crystal & space group & system & method & remark & result \\
\hline
gas-phase reaction Zr(OMe)4 + H2O → Zr(OH)(OMe)3 + MeOH & - & - & PBE0-D3(BJ) & not checked against measurements; the saddle lies below the separated products; the reactants first form a complex; the barrier from the reactants' complex may be much higher & H_TS − ΣH(separated reactants) at 298 K, one step -10.1 kJ/mol; entropy of activation at 298 K and 1 bar (elementary step, from separated reactants) -140 J/(mol K) \\
pristine (001) facet of C54-type TiSi₂ & - & Ga atom (bonded to 3 C, and to Si and Ti of the surface) of intact adsorbed GaEt3, θ = 0.64 nm⁻² & r2SCAN ΔSCF on r2SCAN+rVV10 geometries & not checked against measurements; the thin slab distorts; the surface is metastable, as it has a lower form; at best metastable, as a reacted form is lower & core-level Ga 2p3/2 binding-energy shift (relative to Ga bonded to 3 C in gaseous GaEt3, after adding the adsorbate-free surface's work function) -2.85 eV; initial-state part of the Ga 2p3/2 shift (relative to Ga bonded to 3 C in gaseous GaEt3, after adding the adsorbate-free surface's work function) -0.20 eV; final-state (screening) part of the Ga 2p3/2 shift (relative to Ga bonded to 3 C in gaseous GaEt3, after adding the adsorbate-free surface's work function) -2.65 eV \\
the reaction dmap* → CH3CHCH2N(CH3)CH3* + O* on Al-terminated θ-CuAl2(001) & - & dmap: 1-dimethylamino-2-propoxide & RPBE//rev-vdW-DF2 & not checked against measurements & energy change of the surface reaction, each species adsorbed on its own -1.37 eV \\
SrAg4Sb2 & R-3m & r2SCAN structure & LAK + Boltzmann transport with a constant mean free path & not checked against measurements & transverse orbital magnetoresistance Δρ/ρ at Bλ = 100 T nm (averaged over three axes) 1.8 %; transverse orbital magnetoresistance Δρ/ρ at Bλ = 1000 T nm (averaged over three axes) 76 %; orbital Δρ/ρ (B ∥ I, three-axis average, Bℓ = 100 T nm) 0.61 %; orbital Δρ/ρ (B ∥ I, three-axis average, Bℓ = 1000 T nm) 18 % \\